First-principles data

| compound | symmetry | functional | result |
|---|---|---|---|
| ZnIrAsO₆ | No. 163 | DFT (r2SCAN) | quadrupole coupling size (As) 22.2 MHz; highest NQR line (As) 11.1 MHz; field gradient Vzz (O) -10.0 ×10²¹ V/m²; field gradient's asymmetry (O) 0.45; quadrupole coupling size (O) 6.19 MHz; highest NQR line (O) 1.79 MHz |
| potassium thallium aluminum fluoride (K₂TlAlF₆) | No. 148 | DFT (r2SCAN) | mean Bader charge (K) 0.90 e; mean Bader charge (Tl) 0.88 e; mean Bader charge (Al) 2.63 e; mean Bader charge (F) -0.89 e |
| cadmium plutonium fluoride (CdPuF₆) | No. 225 | r²SCAN shifted to the HSE06 gap | refractive index at long wavelengths 1.43; electronic permittivity 2.03; refractive index at 589 nm 1.44; Abbe number 67; onset of direct absorption at 1 per μm 6.92 eV; calculated onset above band gap 2.95 eV |
| LaAg12 | I4/mmm | DFT (r2SCAN) | volume 19.2 Å³/atom |